DFT results

revTPSS run on Zr3CN2 (Immm, #71), +2% uniaxial strain along [001] finished: density of states within about 0.2 eV of the Fermi level = 0.281 states/eV per atom
AM05 run on Pt6GeSi2 (P-62m, #189), +2% biaxial strain in the (0001) plane finished: density of states within about 0.2 eV of the Fermi level = 0.205 states/eV per atom
PBE run on CoFeB (Ima2, #46), +1.6% biaxial strain in the (001) plane finished: density of states within about 0.2 eV of the Fermi level = 0.693 states/eV per atom, spin polarisation near the Fermi level = -22.85 %, largest spin moment on one atom = 2.033 μB
PBE run on CoPt2NiAl4 (Amm2, #38) finished: density of states within about 0.2 eV of the Fermi level = 0.450 states/eV per atom
PBE run on MnFePd3Ni3 (Amm2, #38), +1.5% uniaxial strain along [010], other dimensions held finished: density of states within about 0.2 eV of the Fermi level = 0.712 states/eV per atom, spin polarisation near the Fermi level = -50.67 %, largest spin moment on one atom = 3.707 μB, energy relative to the unstrained cell = 2.137 meV/atom, uniaxial stress, positive in tension = 3.395 GPa
r2SCAN run on Co2Ni2SiGe3 (Pm, #6), +1.6% biaxial strain in the (001) plane finished: density of states within about 0.2 eV of the Fermi level = 0.334 states/eV per atom
GFN1-xTB (tight binding) run on WZrS3Se (P3m1, #156), +2.4% biaxial strain in the (0001) plane, other dimensions held (remark: doubtful: it relaxed to a cell whose proportions differ from the given one's by over 8%) finished: density of states within about 0.2 eV of the Fermi level = 0.204 states/eV per atom, energy relative to the unstrained cell = 13.26 meV/atom, mean in-plane stress, positive in tension = 4.332 GPa
RPBE run on LaCuCoGe2 (I-4m2, #119) finished: density of states within about 0.2 eV of the Fermi level = 0.730 states/eV per atom, spin polarisation near the Fermi level = -41.91 %, largest spin moment on one atom = 0.932 μB